Simulation summary

the (111) surface of cubic P-43m ZrO2 (bare, lowest termination found) was studied in r2SCAN+rVV10 (remark: not checked against measurements; keeps its phase only while its symmetry is held), where its surface energy equals 1.39 J/m².

the (001) surface of tetragonal (P42/nmc) HfO2 (indexed on the primitive cell, with water at a chemical potential of -1.0 eV from a free molecule's energy at 0 K, lowest termination found) was studied in r2SCAN+rVV10 (remark: this method missed its lab check), where its surface energy equals 1.46 J/m².

the (001) surface of antipolar orthorhombic (Pbca) Hf0.5Zr0.5O2 (long axis a, bare, lowest termination found) was studied in r2SCAN+rVV10 (remark: not checked against measurements), where its surface energy equals 2.13 J/m².